Relaxed structures from a DFT study of these cases:
- C on O's site with added H near the interface of amorphous HfO2 on amorphous In3GaZn2O8
- C on O's site near the interface of amorphous HfO2 on amorphous In3GaZn2O8

They can include metastable forms and reference structures, such as a clean host or a free molecule. Learned potentials proposed many of the starting structures, and made any amorphous part.

A periodic cell (CGa10Hf40In30O159Zn20, charge +3, net moment 1 μB), relaxed in r2SCAN:
260
Lattice="11 0 0 0 11 0 0 0 26.6804" pbc="T T T"
O 4.349 5.719 0.343
In 1.721 9.252 0.293
O 5.086 10.964 0.508
Ga 0.812 4.079 0.743
O 3.469 8.244 0.745
O 10.489 5.387 0.895
In 9.601 1.821 0.952
Zn 5.074 1.842 1.063
O 0.391 7.776 1.13
O 6.975 5.273 1.419
Zn 6.894 7.375 1.43
O 7.418 9.645 1.483
O 8.841 7.329 1.579
In 9.621 9.384 1.799
O 0.549 2.613 1.899
O 0.712 10.194 1.934
In 1.849 0.953 2.042
O 1.919 5.024 2.01
In 4.854 9.488 1.988
In 3.651 6.476 2.125
Zn 7.225 0.381 2.323
In 8.861 5.25 2.312
O 3.553 2.159 2.373
Ga 0.728 6.452 2.407
O 9.236 0.395 2.481
O 6.372 2.23 2.54
Zn 5.906 4.092 2.469
O 9.108 3.188 2.735
O 5.383 7.584 2.765
O 3.142 10.409 2.962
Zn 3.009 3.764 3.309
O 2.115 7.308 3.318
O 4.574 4.994 3.49
O 5.807 10.667 3.57
O 10.509 5.871 3.656
In 1.576 9.227 3.747
Zn 4.319 0.896 3.756
Zn 7.754 2.406 3.945
In 10.963 3.427 3.927
O 10.293 9.077 3.887
O 0.711 1.298 4.197
O 7.885 5.629 4.204
In 9.991 0.122 4.508
In 5.789 6.573 4.645
In 9.253 7.368 4.645
O 8.046 0.675 4.944
O 1.845 3.82 4.857
O 7.297 8.078 4.911
O 3.572 1.44 5.397
In 6.681 9.932 5.356
O 7.06 3.087 5.638
O 9.784 3.664 5.613
O 3.89 6.895 5.729
Ga 8.078 4.657 5.814
O 1.909 9.187 5.81
In 1.594 1.465 6.127
In 2.639 5.257 6.168
O 6.306 5.48 6.332
O 4.769 9.741 6.365
O 10.785 0.117 6.487
O 9.895 8.033 6.503
Ga 3.435 8.45 6.568
Ga 4.286 0.481 6.793
Zn 5.492 3.582 6.781
In 7.654 1.453 6.932
Zn 0.347 9.218 6.941
O 7.503 10.388 7.233
O 5.596 1.581 7.418
O 3.799 4.152 7.449
O 8.817 5.402 7.38
O 1.032 5.597 7.392
In 10.571 4.055 7.597
O 2.757 0.491 7.798
O 0.884 2.385 7.894
Ga 9.085 7.169 7.856
O 9.099 2.36 8.068
Zn 6.471 6.076 8.122
O 3.009 8.135 8.399
In 10.373 0.607 8.492
O 6.388 4.08 8.71
O 7.511 7.64 8.714
O 0.587 9.758 8.855
Zn 1.336 6.6 8.982
In 7.067 9.748 9.136
O 10.358 7.102 9.193
Zn 2.217 2.098 9.281
In 2.699 10.046 9.334
Zn 5.441 1.315 9.411
In 4.412 4.46 9.447
O 4.921 10.393 9.649
O 7.305 1.174 9.742
In 8.052 3.37 9.685
O 10.152 4.34 9.731
O 9.116 10.062 9.729
O 5.329 6.431 9.752
O 4.062 2.492 9.927
O 2.735 5.551 10.19
Ga 10.54 8.807 10.212
O 10.518 1.218 10.428
In 3.647 7.421 10.417
O 2.358 0.547 10.69
Ga 9.771 5.981 10.659
O 1.287 7.714 10.708
O 7.96 5.326 10.952
In 6.939 7.112 11.063
O 1.76 3.057 11.159
O 6.623 9.14 11.199
In 8.625 0.625 11.256
O 9.157 7.682 11.303
In 10.731 3.046 11.442
O 3.475 9.071 11.628
Ga 5.089 10.117 11.623
O 8.624 2.8 11.662
Zn 0.809 0.353 11.771
In 3.577 1.898 11.944
O 10.93 9.643 11.981
In 2.283 4.791 12.125
O 5.417 0.891 12.267
O 4.199 3.957 12.341
O 10.441 5.139 12.304
O 5.391 6.675 12.62
Zn 8.527 4.526 12.663
In 1.466 8.323 12.716
O 10.822 1.476 13.02
In 9.2 8.824 13.059
O 8.248 10.784 13.102
Ga 5.079 5.086 13.451
O 2.232 6.407 13.457
O 2.575 0.94 13.56
C 6.856 3.854 13.592
O 6.906 2.678 13.706
O 5.164 9.901 13.679
O 1.245 3.893 13.89
O 10.738 7.575 13.869
O 7.674 7.784 13.93
Zn 5.791 8.087 13.933
Hf 6.239 0.552 14.306
Hf 0.2 5.682 14.268
Zn 3.329 10.314 14.346
Zn 9.614 0.67 14.485
Hf 1.09 1.985 14.595
O 2.229 8.7 14.694
O 4.312 5.215 15.136
O 9.412 5.236 15.098
O 5.068 2.044 15.337
O 0.315 10.912 15.334
O 10.242 2.43 15.396
Zn 8.088 6.707 15.385
O 7.942 0.512 15.45
Hf 3.079 6.981 15.453
O 4.853 7.944 15.663
O 1.298 6.001 15.984
O 5.696 10.744 16.172
O 2.196 2.147 16.275
O 6.796 5.555 16.252
O 2.987 10.586 16.291
Hf 5.584 3.954 16.361
O 7.359 2.87 16.493
Hf 9.219 3.711 16.495
Hf 1.179 9.777 16.651
Hf 4.119 1.088 16.906
O 7.629 7.904 17.009
Hf 5.754 8.927 17.193
Hf 7.684 0.94 17.361
O 2.548 7.757 17.384
O 10.723 8.199 17.364
O 4.048 3.43 17.474
O 0.092 4.121 17.531
O 9.395 10.725 17.705
Hf 1.956 3.257 17.913
Hf 0.839 6.527 17.925
O 8.764 4.936 18.039
O 9.197 2.174 18.189
Hf 7.107 6.085 18.234
O 5.812 1.3 18.303
Hf 8.989 8.819 18.35
O 5.986 4.465 18.481
O 5.325 7.369 18.471
O 4.446 9.875 18.512
O 7.143 10.027 18.493
O 1.152 10.69 18.461
O 3.233 1.712 18.72
O 2.137 5.117 18.848
O 0.802 2.175 19.191
Hf 10.408 0.599 19.265
Hf 10.046 3.75 19.443
Hf 3.612 8.133 19.438
Hf 5.073 2.933 19.486
O 8.285 7.238 19.504
O 10.67 5.888 19.566
O 1.477 7.667 19.734
O 9.981 9.458 19.996
Hf 5.827 10.678 20.05
Hf 2.4 0.659 20.2
O 6.731 2.574 20.473
O 8.558 4.574 20.569
O 9.717 2.003 20.698
O 3.606 6.574 20.728
O 2.641 9.694 20.746
O 4.476 1.054 20.759
Hf 1.499 5.73 20.769
O 5.019 9.039 20.926
O 0.525 0.188 21.047
O 4.23 3.768 21.118
O 0.365 4.014 21.11
Hf 9.246 6.359 21.15
Hf 0.629 9.058 21.239
O 7.298 10.659 21.347
O 2.225 1.949 21.77
O 0.077 6.987 21.905
Hf 7.508 3.503 21.995
Hf 0.195 2.137 22.145
O 8.011 7.624 22.11
O 6.384 5.216 22.331
Hf 4.373 5.525 22.323
O 2.227 5.622 22.626
Hf 3.852 9.135 22.646
Hf 4.111 2.157 22.683
Hf 8.164 9.545 22.676
O 1.919 8.571 22.849
O 10.182 9.395 22.807
O 8.819 5.305 23.017
O 4.143 0.038 23.123
O 6.186 2.371 23.209
O 8.939 2.587 23.256
O 4.781 7.388 23.299
O 4.021 4.031 23.65
O 0.551 0.675 23.744
O 0.437 3.257 23.837
Hf 7.237 6.593 23.809
Hf 1.328 6.886 23.901
O 8.59 10.922 24.248
O 7.234 8.654 24.265
Hf 9.717 4.203 24.549
O 3.194 1.833 24.576
Hf 7.502 1.699 24.668
Hf 10.472 10.24 24.722
O 6.104 0.2 24.907
O 10.899 5.906 24.909
O 3.72 9.192 24.873
O 5.725 5.778 24.974
O 2.785 6.305 25.096
Hf 4.102 0.117 25.284
Hf 1.155 1.88 25.293
O 0.562 8.499 25.266
O 8.006 3.521 25.436
O 8.395 6.257 25.455
Hf 3.84 4.294 25.628
Hf 4.476 7.377 25.628
Hf 7.244 9.904 26.098
O 10.829 0.543 26.227
O 10.562 3.108 26.191
O 9.254 9.145 26.218
O 5.283 3.118 26.339
O 2.142 3.504 26.29
Zn 6.728 4.667 26.298
Hf 10.003 7.116 26.367
O 2.375 0.306 26.525
O 7.906 0.971 26.627
O 6.042 8.268 26.566

A periodic cell (CGa10Hf40In30O159Zn20, charge +3, net moment 1 μB), relaxed in r2SCAN:
260
Lattice="11 0 0 0 11 0 0 0 26.6804" pbc="T T T"
In 1.727 9.246 0.289
O 4.36 5.718 0.358
O 5.083 10.978 0.513
Ga 0.829 4.079 0.745
O 3.469 8.24 0.745
In 9.613 1.829 0.948
O 10.502 5.385 0.908
Zn 5.061 1.854 1.055
O 0.406 7.772 1.137
O 6.978 5.286 1.428
Zn 6.904 7.384 1.44
O 7.432 9.639 1.484
O 8.853 7.33 1.594
In 9.618 9.388 1.798
O 0.555 2.615 1.904
O 0.701 10.197 1.921
In 1.848 0.95 2.019
O 1.926 5.024 2.016
In 4.847 9.487 1.968
In 3.645 6.482 2.128
Zn 7.222 0.407 2.261
In 8.862 5.253 2.314
O 3.542 2.165 2.359
Ga 0.727 6.445 2.412
O 9.236 0.403 2.473
O 6.362 2.248 2.527
Zn 5.889 4.106 2.452
O 9.105 3.192 2.733
O 5.378 7.59 2.765
O 3.129 10.409 2.949
Zn 3.002 3.76 3.309
O 2.109 7.307 3.329
O 4.566 4.995 3.497
O 5.797 10.685 3.523
Zn 4.306 0.9 3.735
O 10.507 5.87 3.662
In 1.554 9.231 3.721
Zn 7.732 2.42 3.93
In 10.953 3.43 3.923
O 10.279 9.082 3.894
O 0.682 1.304 4.204
O 7.88 5.626 4.213
In 9.964 0.13 4.501
In 5.783 6.571 4.632
In 9.245 7.367 4.637
O 8.016 0.685 4.909
O 1.831 3.823 4.852
O 7.289 8.075 4.891
In 6.654 9.93 5.29
O 3.541 1.457 5.365
O 7.036 3.093 5.636
O 9.769 3.688 5.606
O 3.881 6.908 5.712
Ga 8.058 4.656 5.822
O 1.859 9.208 5.786
In 1.562 1.449 6.124
In 2.629 5.27 6.141
O 6.288 5.491 6.332
O 4.741 9.753 6.311
O 10.732 0.111 6.494
O 9.861 7.984 6.524
Ga 3.398 8.475 6.504
Ga 4.256 0.489 6.75
Zn 5.456 3.586 6.772
In 7.614 1.426 6.893
Zn 0.29 9.216 6.921
O 7.485 10.36 7.164
O 0.974 5.625 7.304
O 5.561 1.583 7.39
O 3.779 4.189 7.449
O 8.762 5.348 7.441
In 10.579 4.051 7.566
O 2.726 0.498 7.752
O 0.845 2.369 7.896
Ga 9.03 7.133 7.875
O 9.082 2.332 8.004
Zn 6.367 6.082 8.119
O 2.938 8.166 8.325
In 10.33 0.594 8.511
O 6.315 4.079 8.715
O 7.441 7.648 8.701
O 0.548 9.762 8.847
Zn 1.243 6.621 8.893
In 7.021 9.805 9.076
O 10.297 7.107 9.223
Zn 2.119 2.104 9.327
In 2.651 10.084 9.29
Zn 5.378 1.319 9.381
In 8.085 3.435 9.507
In 4.349 4.443 9.481
O 7.244 1.067 9.624
O 4.846 10.383 9.602
O 10.145 4.33 9.716
O 9.086 10.03 9.722
O 5.267 6.431 9.796
O 3.992 2.469 9.914
O 2.623 5.552 10.045
Ga 10.518 8.823 10.23
In 3.536 7.439 10.271
O 10.396 1.222 10.465
O 2.303 0.527 10.701
Ga 9.816 5.98 10.716
O 1.263 7.722 10.672
O 7.97 5.404 10.79
In 6.964 7.22 10.935
In 8.483 0.608 11.22
O 1.637 2.988 11.155
O 6.612 9.224 11.159
O 9.139 7.676 11.378
O 8.432 2.848 11.519
In 10.566 3.059 11.489
O 3.475 9.022 11.595
Ga 5.033 10.126 11.581
Zn 0.746 0.407 11.793
In 3.534 1.951 11.947
In 2.005 4.84 11.943
O 10.958 9.642 12.012
O 5.357 0.879 12.248
O 4.099 4.097 12.168
O 10.778 5.205 12.187
Zn 7.618 4.462 12.33
O 5.851 6.577 12.734
In 1.564 8.321 12.67
O 10.784 1.557 13.06
In 9.289 8.824 13.125
O 8.224 10.787 13.089
Ga 4.474 5.509 13.242
O 2.748 6.467 13.236
O 2.537 0.973 13.544
O 5.145 9.847 13.649
O 7.126 2.378 13.702
O 10.892 7.49 13.788
C 6.834 3.518 13.853
O 1.296 3.958 13.908
Zn 5.931 8.104 13.961
Hf 6.313 0.414 14.288
Hf 0.098 5.606 14.317
O 7.811 8.078 14.283
Zn 3.337 10.375 14.336
Zn 9.645 0.726 14.514
Hf 1.124 2.049 14.632
O 2.251 8.727 14.671
O 4.279 5.272 15.065
O 5.071 1.93 15.229
O 9.35 5.267 15.16
O 10.293 2.515 15.438
O 0.365 10.983 15.359
O 8.012 0.461 15.477
Zn 7.982 6.678 15.499
Hf 3.113 7.078 15.494
O 4.919 7.953 15.673
O 1.319 6.061 15.906
Hf 5.558 3.905 15.982
O 2.337 2.298 16.239
O 5.767 10.724 16.191
O 3.013 10.642 16.283
O 6.734 5.468 16.416
O 7.326 2.846 16.515
Hf 9.168 3.713 16.552
Hf 1.212 9.804 16.666
Hf 4.222 1.083 16.922
O 7.633 7.878 17.105
Hf 5.81 8.917 17.233
Hf 7.723 0.912 17.374
O 2.551 7.817 17.366
O 10.752 8.204 17.361
O 4.378 3.478 17.468
O 0.149 4.2 17.532
O 9.447 10.712 17.72
Hf 2.031 3.315 17.913
Hf 0.854 6.521 17.906
O 8.755 4.895 18.111
O 9.237 2.176 18.174
O 5.867 1.275 18.331
Hf 7.074 6.054 18.392
Hf 9.021 8.803 18.376
O 5.307 7.398 18.488
O 4.477 9.924 18.517
O 7.195 10.029 18.521
O 1.217 10.712 18.457
O 3.292 1.802 18.697
O 2.225 5.164 18.81
O 0.843 2.204 19.124
Hf 10.46 0.604 19.259
O 6.01 4.731 19.269
Hf 5.183 2.974 19.518
Hf 10.113 3.757 19.451
Hf 3.641 8.173 19.461
O 10.717 5.894 19.567
O 8.33 7.228 19.558
O 1.507 7.684 19.724
O 10.031 9.466 20.002
Hf 5.882 10.729 20.07
Hf 2.463 0.681 20.171
O 6.803 2.393 20.512
O 8.663 4.529 20.644
O 9.79 2.001 20.685
O 3.626 6.599 20.744
O 4.482 1.047 20.765
Hf 1.553 5.758 20.765
O 2.672 9.714 20.751
O 5.051 9.063 20.925
O 0.582 0.201 21.027
O 0.46 4.011 21.087
O 4.256 3.709 21.171
Hf 9.293 6.347 21.19
Hf 0.672 9.075 21.242
O 7.338 10.637 21.379
O 2.256 1.94 21.762
O 0.124 6.987 21.91
Hf 7.522 3.459 21.981
Hf 0.251 2.137 22.142
O 8.042 7.609 22.135
Hf 4.421 5.501 22.3
O 6.428 5.182 22.38
O 2.268 5.623 22.626
Hf 3.893 9.127 22.649
Hf 4.134 2.155 22.698
Hf 8.195 9.527 22.7
O 1.958 8.566 22.849
O 10.217 9.4 22.81
O 4.171 0.031 23.133
O 8.869 5.333 23.055
O 6.199 2.357 23.233
O 8.936 2.59 23.258
O 4.818 7.372 23.302
O 0.578 0.675 23.741
O 4.047 4.041 23.663
O 0.452 3.258 23.835
Hf 7.264 6.575 23.826
Hf 1.357 6.881 23.9
O 7.26 8.639 24.289
O 8.612 10.917 24.266
O 3.209 1.832 24.584
Hf 9.735 4.202 24.558
Hf 7.516 1.696 24.68
Hf 10.498 10.243 24.726
O 6.125 0.187 24.918
O 10.928 5.905 24.922
O 3.747 9.184 24.875
O 5.751 5.78 25.003
O 2.804 6.303 25.108
Hf 4.119 0.11 25.284
Hf 1.174 1.883 25.294
O 0.584 8.499 25.263
O 8.039 3.505 25.464
O 8.414 6.239 25.487
Hf 3.86 4.299 25.635
Hf 4.497 7.37 25.628
Hf 7.267 9.891 26.097
O 10.842 0.553 26.225
O 10.59 3.112 26.196
O 9.279 9.14 26.224
O 5.309 3.122 26.336
O 2.164 3.5 26.299
Zn 6.758 4.662 26.308
Hf 10.024 7.111 26.372
O 2.382 0.297 26.52
O 7.911 0.964 26.648
O 6.04 8.281 26.584

A periodic cell (CGa10Hf40In30O159Zn20, charge +3, net moment 1 μB), relaxed in r2SCAN:
260
Lattice="11 0 0 0 11 0 0 0 26.6804" pbc="T T T"
O 4.313 5.78 0.338
In 1.713 9.301 0.297
O 5.09 0.013 0.524
O 3.462 8.295 0.742
Ga 0.825 4.119 0.762
O 10.49 5.421 0.894
In 9.624 1.853 0.983
Zn 5.079 1.895 1.077
O 0.394 7.816 1.145
O 6.972 5.328 1.439
Zn 6.901 7.429 1.441
O 7.415 9.667 1.494
O 8.85 7.364 1.61
In 9.619 9.409 1.824
O 0.567 2.647 1.919
O 0.705 10.237 1.939
O 1.924 5.065 2.018
In 4.849 9.526 1.994
In 1.862 0.985 2.053
In 3.654 6.517 2.141
Zn 7.226 0.418 2.31
In 8.865 5.271 2.316
O 3.564 2.191 2.389
Ga 0.728 6.485 2.419
O 9.236 0.418 2.503
Zn 5.933 4.117 2.481
O 6.389 2.262 2.552
O 9.116 3.207 2.743
O 5.378 7.623 2.774
O 3.138 10.442 2.968
Zn 3.016 3.802 3.31
O 2.114 7.35 3.316
O 4.588 5.019 3.478
O 5.806 10.704 3.559
O 10.512 5.881 3.663
In 1.562 9.264 3.742
Zn 4.315 0.925 3.777
O 10.288 9.084 3.912
Zn 7.771 2.402 3.969
In 10.973 3.434 3.952
O 0.706 1.295 4.228
O 7.887 5.6 4.223
In 9.981 0.128 4.535
In 5.789 6.558 4.651
In 9.253 7.358 4.659
O 1.853 3.848 4.843
O 7.297 8.063 4.889
O 8.037 0.661 4.962
In 6.676 9.92 5.321
O 3.551 1.428 5.423
O 9.763 3.599 5.617
O 7.048 3.045 5.668
O 3.873 6.859 5.707
Ga 8.062 4.616 5.827
O 1.889 9.192 5.8
In 1.579 1.374 6.169
In 2.64 5.22 6.21
O 6.295 5.448 6.338
O 4.758 9.716 6.297
O 10.767 0.055 6.514
O 9.892 7.937 6.547
Ga 3.425 8.433 6.508
Ga 4.274 0.435 6.795
Zn 5.476 3.527 6.786
Zn 0.33 9.153 6.945
In 7.635 1.393 6.969
O 7.494 10.315 7.215
O 5.579 1.53 7.427
O 8.794 5.293 7.42
O 0.968 5.499 7.367
O 3.817 4.131 7.483
In 10.536 3.939 7.62
O 2.749 0.425 7.807
O 0.872 2.294 7.94
Ga 9.082 7.051 7.89
O 9.101 2.266 8.096
Zn 6.44 5.967 8.149
O 3.016 8.116 8.32
In 10.381 0.535 8.536
O 6.394 3.998 8.748
O 7.496 7.52 8.734
O 0.577 9.682 8.867
Zn 1.216 6.392 9.009
In 7.06 9.635 9.098
O 10.304 6.99 9.267
In 2.683 9.987 9.334
Zn 5.417 1.197 9.415
Zn 2.148 2.017 9.388
In 4.419 4.327 9.511
O 4.91 10.278 9.575
O 7.289 1.087 9.69
In 8.064 3.305 9.727
O 9.117 9.949 9.735
O 10.12 4.217 9.77
O 5.321 6.295 9.837
O 4.043 2.368 9.959
O 2.68 5.415 10.089
In 3.577 7.311 10.22
Ga 10.557 8.712 10.228
O 10.498 1.135 10.5
O 1.3 7.607 10.652
O 2.362 0.42 10.77
Ga 9.817 5.854 10.788
In 6.994 6.992 11.036
O 8.028 5.189 11.084
O 6.605 9.006 11.12
In 8.583 0.526 11.2
O 1.702 2.89 11.204
O 9.156 7.568 11.403
O 3.474 8.909 11.518
Ga 5.054 9.933 11.536
In 10.648 2.976 11.568
O 8.545 2.665 11.728
Zn 0.791 0.302 11.845
In 3.602 1.843 11.986
In 2.094 4.742 12.026
O 0.014 9.525 12.005
O 5.389 0.659 12.218
O 10.922 5.143 12.165
O 4.142 3.964 12.293
In 1.617 8.162 12.656
Zn 8.034 4.29 12.817
O 5.928 6.452 12.848
O 8.202 10.592 12.979
O 10.856 1.438 13.146
In 9.379 8.717 13.12
O 2.877 6.376 13.279
Ga 4.578 5.36 13.364
O 5.199 9.632 13.619
O 2.694 0.966 13.668
O 6.585 2.193 13.781
O 10.934 7.363 13.807
C 6.552 3.379 13.904
O 1.322 3.874 13.934
Hf 6.545 0.088 14.05
Zn 6.012 7.908 14.078
O 9.132 4.708 14.345
Zn 3.425 10.268 14.328
Hf 0.033 5.468 14.368
O 7.89 8.217 14.403
O 2.279 8.663 14.61
Zn 9.758 0.803 14.69
Hf 1.202 1.997 14.692
O 4.402 5.296 15.221
O 8.09 0.402 15.412
O 0.423 10.971 15.418
Zn 8.44 6.843 15.53
Hf 3.109 7.029 15.499
O 10.379 2.58 15.578
O 4.928 7.934 15.725
O 4.795 2.345 15.863
O 1.515 5.813 15.897
O 5.801 10.792 16.107
Hf 5.727 4.033 16.174
O 7.173 5.493 16.236
O 10.031 5.961 16.246
O 3.045 10.543 16.251
O 2.25 2.249 16.398
O 7.438 2.828 16.413
Hf 9.149 3.951 16.418
Hf 1.236 9.759 16.726
Hf 4.179 0.955 17.033
O 7.58 7.873 17.148
Hf 5.784 8.969 17.206
Hf 7.745 0.952 17.305
O 2.426 7.844 17.322
O 10.728 8.299 17.401
O 10.964 4.129 17.674
Hf 0.59 6.421 17.665
O 9.437 10.696 17.711
Hf 1.791 3.327 17.961
O 5.579 4.456 18.189
Hf 7.034 6.102 18.223
O 9.188 2.088 18.287
O 8.484 4.684 18.265
O 5.922 1.304 18.382
Hf 8.994 8.83 18.399
O 5.277 7.416 18.47
O 4.439 9.995 18.477
O 7.171 10.034 18.518
O 1.264 10.729 18.485
O 3.417 2.11 18.684
O 2.105 5.196 18.725
O 0.87 2.118 19.214
Hf 10.412 0.587 19.295
Hf 3.56 8.201 19.443
Hf 9.897 3.713 19.498
O 10.618 5.968 19.515
O 8.224 7.196 19.518
Hf 5.238 2.956 19.589
O 1.489 7.79 19.809
O 9.969 9.508 20.045
Hf 2.462 0.775 20.124
Hf 5.881 10.695 20.056
O 6.892 2.752 20.523
O 4.546 1.131 20.724
Hf 1.469 5.823 20.66
O 3.615 6.594 20.655
O 9.773 1.977 20.752
O 8.643 4.618 20.767
O 2.705 9.815 20.755
O 5.033 9.069 20.901
O 0.621 0.24 21.038
O 0.408 4.044 21.032
O 4.345 3.824 21.154
Hf 9.253 6.444 21.167
Hf 0.688 9.134 21.248
O 7.321 10.744 21.369
O 2.294 2.016 21.725
O 0.07 7.045 21.91
Hf 0.279 2.205 22.128
O 8.027 7.71 22.134
Hf 7.497 3.662 22.162
Hf 4.333 5.614 22.321
O 6.359 5.354 22.368
O 2.203 5.692 22.543
Hf 3.877 9.221 22.644
Hf 4.143 2.226 22.71
Hf 8.201 9.629 22.692
O 1.953 8.628 22.844
O 10.212 9.466 22.824
O 4.194 0.117 23.126
O 8.772 5.386 23.118
O 6.186 2.447 23.267
O 8.926 2.673 23.322
O 4.784 7.467 23.293
O 3.996 4.104 23.644
O 0.592 0.733 23.749
O 0.453 3.315 23.835
Hf 7.221 6.698 23.848
Hf 1.313 6.929 23.859
O 8.618 0 24.269
O 7.247 8.754 24.272
O 3.216 1.896 24.585
Hf 9.739 4.243 24.588
Hf 7.519 1.757 24.729
Hf 10.497 10.299 24.733
O 6.124 0.26 24.935
O 10.891 5.969 24.908
O 3.729 9.265 24.872
O 5.713 5.84 24.991
O 2.791 6.35 25.034
Hf 4.121 0.177 25.301
Hf 1.174 1.93 25.306
O 0.578 8.551 25.262
O 8.027 3.582 25.503
O 8.36 6.37 25.519
Hf 3.851 4.346 25.629
Hf 4.451 7.436 25.638
Hf 7.256 9.945 26.113
O 10.851 0.595 26.24
O 10.585 3.142 26.207
O 9.271 9.203 26.235
O 5.294 3.171 26.347
O 2.153 3.559 26.298
Zn 6.737 4.752 26.31
Hf 10.007 7.167 26.378
O 2.388 0.363 26.535
O 6.043 8.309 26.554
O 7.92 1.011 26.667
